First-principles data

AlGa<sub>2</sub>InAs<sub>4</sub> (space group P-42m) by PET-OMAD-S (machine-learned potential) → formation energy from the elements -0.30 eV atom⁻¹
Zr2Fe (space group I4/mcm) by DFT (LDA) → formation energy from the elements -0.21 eV atom⁻¹
Ru<sub>4</sub>Sc<sub>3</sub>Zr (space group Im-3m) by PET-OMAD-S (machine-learned potential) → formation energy from the elements -0.58 eV atom⁻¹
Rb2PtGe2 (space group P-3m1) by AM05 → formation energy from the elements 0.00 eV atom⁻¹
Pd<sub>2</sub>CaAs<sub>2</sub> (space group I4/mmm) by DFT-PBEsol → formation energy from the elements -0.76 eV atom⁻¹
TaAl (space group P4/mmm) by DFT-r2SCAN → formation energy from the elements -0.28 eV atom⁻¹ [experiment: TaAl (phase not stated): formation enthalpy -19.2 kcal/mol, or -0.416 eV/atom (298 K)]
AlScN<sub>2</sub> (space group P4/nmm) by SCAN (remark: doubtful: it includes the strain energy of another functional's geometry) → formation energy from the elements -1.77 eV atom⁻¹
TiHfN<sub>2</sub> (space group P-6m2) by DFT-r2SCAN → formation energy from the elements -1.81 eV atom⁻¹
Mg8Pb3Si (space group Pm-3m) by DFT (LDA) → formation energy from the elements -0.12 eV atom⁻¹
tetragonal LaVO4 (space group I41/amd) by DFT-r2SCAN (remark: doubtful: it includes the strain energy of another functional's geometry) → formation energy from the elements -3.30 eV atom⁻¹
β-Pd<sub>3</sub>Mg by DFT-PBE → formation energy from the elements -0.44 eV atom⁻¹
Nb<sub>2</sub>ZrHfN<sub>4</sub> (space group P-6m2) by DFT-r2SCAN → formation energy from the elements -1.56 eV atom⁻¹